With PBEsol, we obtain for Hg3S2Te3Zn2 (Imm2, #44) a mean atomic volume of 27.9 Å^3/atom.
Calculations on Co2Pt7 (P-31m, #162) with PBEsol yield an enthalpy of formation of -0.04 eV/atom.
Calculations on Al4GaN2P4Sb (Cm, #8) with rSCAN (remark: doubtful: it includes the strain energy of another functional's geometry) yield an enthalpy of formation of -0.58 eV/atom.
With MACE-MPA-0 (machine-learned potential), we obtain for As4HfNi8Zr (Cmmm, #65) (+1% biaxial strain in the (100) plane) a mean atomic volume of 13.7 Å^3/atom.
With PET-OMat-S (machine-learned potential), we obtain for C (Fd-3m, #227) a theoretical Vickers hardness (Hv, empirical model) of 74.47 GPa, a vL (polycrystal) of 17.59 km s⁻¹, a polycrystalline transverse sound velocity of 11.88 km s⁻¹ and a ΘD (elastic) of 2160 K. In the lab, it shows a microindentation hardness of 8000 kgf/mm² (diamond, 50 g load), a longitudinal speed of sound of 17.5 km/s (diamond), a transverse speed of sound of 12.3 km/s (diamond, derived from measured elastic constants) and a Debye temperature of 1860 K (diamond).
Calculations on Al12CoNi (P-1, #2) with LAK yield a mean density of states in a window of roughly ±0.4 eV centred on EF of 0.380 states/eV per atom.
With PBEsol, we obtain for AgF6Li3 (R3, #146) (remark: doubtful: a missing or small moment may come from starting with too little spin, or none) a mean density of states in a window of roughly ±0.2 eV centred on EF of 1.024 states/eV per atom.
Calculations on BiSbW (I4/mmm, #139) with HSE06 yield a mean density of states in a window of roughly ±0.2 eV centred on EF of 0.343 states/eV per atom.
Calculations on Al2Ir3Mn (P-3m1, #164) (spins 90° spiral) with LDA (remark: doubtful) yield an energy relative to the ferromagnetically initialized state of 51.81 meV per Mn atom.
Calculations on SSe (P1, #1) (+3% biaxial strain in the (001) plane, other dimensions held) with rev-vdW-DF2 (remark: doubtful: it relaxed to a cell whose proportions differ from the given one's by over 8%) yield a calculated band gap Eg of 1.19 eV.
Calculations on Br6C6 (P21/c, #14) (+1.5% biaxial strain in the (100) plane) with rVV10 yield a hole conductivity effective mass (directional harmonic mean) of 1.847 m_0.
Calculations on CsHgKPb (Ama2, #40) with PBEsol yield a lowest optical-branch frequency at the BZ center (negative for an imaginary mode) of 29.28 1/cm.
With TASK, we obtain for Bi2Cs2Pt (Cmcm, #63) (on the lattice of Cs2PtSb2) (remark: doubtful) a hole conductivity effective mass (directional harmonic mean) of 1.575 m_0.
Calculations on Ge2MnPdY (I-4m2, #119) with PBEsol yield a crystal density of 7.532 g cm⁻³, an average nearest-neighbour interatomic distance of 2.593 angstrom, a lattice constant a of 4.089 angstrom, a unit-cell parameter c of 10.43 angstrom and an average distance from the Pd site to its 4 nearest neighbors of 2.470 angstrom.
With revTPSS, we obtain for Sr2ZrTiO6 (P4/mmm) (on the lattice of Ca2ZrTiO6) (remark: doubtful) an average electron effective mass of 0.65 m_0.
Calculations on Ge3Sn4 (P-3m1, #164) with LAK (remark: doubtful: it includes the strain energy of another functional's geometry) yield an enthalpy of formation of 0.42 eV/atom.
Calculations on Zr5SnN8 (F-43m) with HSE06 yield an average electron effective mass of 0.50 m_0.
With HSE06, we obtain for In2NiYb (Cmcm, #63) (remark: doubtful: it includes the strain energy of another functional's geometry) an enthalpy of formation of -0.42 eV/atom.
With PBEsol, we obtain for BC3V6 (R3, #146) a mean atomic volume of 10.2 Å^3/atom.
With r2SCAN, we obtain for Nb2PtV3 (Cmmm, #65) a mean density of states in a window of roughly ±0.2 eV centred on EF of 0.826 states/eV per atom.
Calculations on AlCo2Cu4 (C2/m, #12) (-3% biaxial strain in the (001) plane) with PET-OMat-S (machine-learned potential) yield a mean atomic volume of 11.5 Å^3/atom.
With PET-OMat-S (machine-learned potential), we obtain for Ca4Ir2N4NiPt (Fmmm, #69) (remark: without LO-TO splitting) an ω_max(Γ) of 929 1/cm.
Calculations on AuCu2In2NiTa2 (P-4m2, #115) with r2SCAN+rVV10 yield an enthalpy of formation of 0.07 eV/atom.
With WC, we obtain for ReO3 (P6/mmm) a mean density of states in a window of roughly ±0.2 eV centred on EF of 0.195 states/eV per atom and an average Fermi velocity of 7.495 10⁵ m/s.